Ag6ZnGa [#123], Cd_Ga center, on 1 of 4 sublattice sites | GAM | mean density of states in a window of roughly ±0.4 eV centred on E_F: 0.281 states/eV per atom
CaPbTi2O6 [#38], neutral V_Ti center, 30-atom supercell, referenced to the pure elements | HSE06 | defect formation enthalpy ΔH_f: 14.17 eV
Fr2MgH4 [I4/mmm] | r2SCAN | lattice parameter a: 4.349 Å | unit cell dimension c: 15.23 Å
InAlTe3 [#9] | PET-OMAD-S (machine-learned potential) | K_0: 22 GPa
Ru5PdGa5Pb [#1], large pair separation | HSE06 (remark: doubtful: it includes the strain energy of another functional's geometry) | pair interaction energy E_int (negative values indicate attraction): 0.004 eV
As5Te7I [#1], neutral I_Te center (site 3 of 7), periodic cell with 26 atoms | TASK (remark: doubtful) | calculated HOMO-LUMO energy gap ΔE_HL: 0.070 eV
CdHgZnS3 [#25] | HSE06 | calculated largest gap near E_F: 1.698 eV | calculated HOMO-LUMO energy gap ΔE_HL: 1.698 eV
Mg3Ag3Sn [#176], neutral V_Sn center, 28-atom supercell, referenced to the pure elements | MACE-MPA-0 (machine-learned potential) | defect formation enthalpy ΔH_f: 0.98 eV
V3Mn4Si [#166] | AM05 | mean density of states in a window of roughly ±0.4 eV centred on E_F: 0.659 states/eV per atom | spin polarisation of the electronic states near the Fermi level: -18.41 % | maximum spin magnetic moment on a single atom: 0.397 μB
FeIr7 [#225], neutral V_Ir center (site 1 of 3), periodic cell with 32 atoms | r2SCAN (remark: doubtful) | total spin moment m_s of the cell: 0.387 μB
SrRu2P2 [#139], Pd_Ru center, on 1 of 10 sublattice sites | PET-OMat-S (machine-learned potential) | energy of substitution: 0.25 eV
Ni2CuAl [#166] | r2SCAN | mean density of states in a window of roughly ±0.4 eV centred on E_F: 0.813 states/eV per atom | spin polarisation of the electronic states near the Fermi level: -39.54 % | maximum spin magnetic moment on a single atom: 0.562 μB
KNa2YCl6 [#146], neutral V_Na center (site 1 of 2), 30-atom supercell, referenced to the pure elements | r2SCAN | defect formation enthalpy ΔH_f: 5.48 eV
CuInS2 [#62] | PBEsol (remark: doubtful: the gap is so narrow that the bands may be inverted) | hole effective mass m_h* harmonically averaged over directions: 0.812 mₑ [experiment: CuInS2 (roquesite, I-42d): hole mass = 1.3 m_e (Hall effect)]
Sc4FeRuPd2 [#123] | LDA | mean density of states in a window of roughly ±0.4 eV centred on E_F: 0.478 states/eV per atom
ordered Sc0.5In0.5N [#15], Si_N center (next to 3 In and 3 Sc), on 1 of 16 sublattice sites | r2SCAN | calculated largest gap near E_F: 0.507 eV | calculated HOMO-LUMO energy gap ΔE_HL: 0.000 eV